r²SCAN run on SrY4Au5 [P4/mmm] finished: yttrium 4d occupation number per atom = 2.2, mean energy of the filled yttrium 4d states measured from the Fermi level = -2.61 eV, gold 5d occupation number per atom = 9.6, mean energy of the filled gold 5d states measured from the Fermi level = -4.96 eV
r2SCAN+rVV10 run on AuSnBi2 [P4/nmm] finished: bismuth 6s occupation number per atom = 1.9, mean energy of the filled bismuth 6s states measured from the Fermi level = -10.86 eV, bismuth 6p occupation number per atom = 3.1, mean energy of the filled bismuth 6p states measured from the Fermi level = -2.67 eV
r²SCAN run on Sr4Al6CrO16 [I-4m2] finished: aluminum 3p occupation number per atom = 0.7, occupied Al 3p band centre relative to the VBM = -2.94 eV, chromium 3d occupation number per atom = 3.9, occupied Cr 3d band centre relative to the VBM = -3.70 eV, oxygen 2p occupation number per atom = 5.2, occupied O 2p band centre relative to the VBM = -1.99 eV
r2SCAN+rVV10 run on RbBeSnCl5 [C2/c] finished: rubidium 4p occupation number per atom = 6.0, occupied Rb 4p band centre relative to the VBM = -9.93 eV, tin 5s occupation number per atom = 1.9, occupied Sn 5s band centre relative to the VBM = -4.78 eV, tin 5p occupation number per atom = 1.3, chlorine 3p occupation number per atom = 5.5
r2SCAN+rVV10 run on BaLa2Te4 [Cmcm] finished: barium 5p occupation number per atom = 6.0, occupied Ba 5p band centre relative to the VBM = -12.91 eV, lanthanum 5d occupation number per atom = 1.8, lanthanum 4f occupation number per atom = 0.2, occupied La 4f band centre relative to the VBM = -0.93 eV, tellurium 5s occupation number per atom = 1.8
r2SCAN+rVV10 run on C8H13NO7 [P-1] finished: nitrogen 2p occupation number per atom = 3.9, occupied N 2p band centre relative to the VBM = -6.90 eV
r²SCAN run on CoNi2IrAl4 [R-3m] finished: cobalt 3d occupation number per atom = 8.0, mean energy of the filled cobalt 3d states measured from the Fermi level = -2.54 eV, nickel 3d occupation number per atom = 8.9, mean energy of the filled nickel 3d states measured from the Fermi level = -2.79 eV, iridium 5d occupation number per atom = 8.3, mean energy of the filled iridium 5d states measured from the Fermi level = -3.97 eV
r²SCAN run on ScRuIrIn [Pmmm] finished: indium 5s occupation number per atom = 1.0, mean energy of the filled indium 5s states measured from the Fermi level = -6.63 eV, indium 5p occupation number per atom = 2.2, mean energy of the filled indium 5p states measured from the Fermi level = -3.32 eV
r²SCAN run on Tl2CrHf2S6 [C2/m] finished: sulfur 3p occupation number per atom = 4.7, occupied S 3p band centre relative to the VBM = -4.01 eV
r²SCAN run on Ti4Ni4Ge7 [I4/mmm] finished: germanium 4p occupation number per atom = 3.0, mean energy of the filled germanium 4p states measured from the Fermi level = -4.07 eV
r²SCAN run on ZnMnS2 [P3m1] finished: zinc 3d occupation number per atom = 10, occupied Zn 3d band centre relative to the VBM = -6.46 eV, manganese 3d occupation number per atom = 5.3, occupied Mn 3d band centre relative to the VBM = -2.34 eV, sulfur 3p occupation number per atom = 5.2, occupied S 3p band centre relative to the VBM = -2.92 eV
r²SCAN run on ordered Hf0.5Zr0.5Au3 [C2/m] finished: hafnium 5d occupation number per atom = 3.1, mean energy of the filled hafnium 5d states measured from the Fermi level = -3.25 eV, zirconium 4d occupation number per atom = 3.1, mean energy of the filled zirconium 4d states measured from the Fermi level = -2.93 eV, gold 5d occupation number per atom = 9.6, mean energy of the filled gold 5d states measured from the Fermi level = -5.03 eV